Calculated properties

| Compound | Symmetry | System | Method | Remark | Energy difference ΔE with respect to the P4/nmm phase [meV/atom] |
|---|---|---|---|---|---|
| tetragonal FeAlGe | I4mm | - | RPA@PBEsol | doubtful: it includes the strain energy of another functional's geometry | 70.95 |
| CoNi | Pm-3m | - | RPA@PBEsol | doubtful: it includes the strain energy of another functional's geometry | 141.8 |
| VCoGe | P63mc | - | AM05 | doubtful: it includes the strain energy of another functional's geometry | -292.1 |
| monoclinic TiNiCu2 | P21/m | - | LDA | doubtful: it includes the strain energy of another functional's geometry | 40.05 |
| monoclinic oxovanadium(V) phosphate (VPO5) | C2/c | - | LDA+U | - | 14.52 |
| SnS | P4/nmm | started as Cmce | PBEsol | doubtful: it includes the strain energy of another functional's geometry | -0.84 |
| hexagonal plumbous oxide (PbO) | P63mc | - | HSE06 | doubtful: it includes the strain energy of another functional's geometry | 248.4 |
| cubic tungsten monocarbide (WC) | P213 | - | MACE-MPA-0 (machine-learned potential) | - | -6.57 |
| CuPt-ordered InAs0.5Sb0.5 | - | - | r²SCAN | - | -235.6 |
| hexagonal ruthenium monosilicide (RuSi) | P63/mmc | - | HSE06 | doubtful: it includes the strain energy of another functional's geometry | 66.77 |
| tetragonal CoNiCu | I4mm | - | vdW-DF-cx | doubtful: it includes the strain energy of another functional's geometry | 55.57 |
| titanium nickelide austenite | - | - | r²SCAN+rVV10 | doubtful | -54.39 |
| trigonal HfMoNb | P3m1 | - | LDA | doubtful: it includes the strain energy of another functional's geometry | 24.49 |
| orthorhombic europium diselenide (EuSe2) | Immm | - | OFR2 | doubtful: it includes the strain energy of another functional's geometry | 103.5 |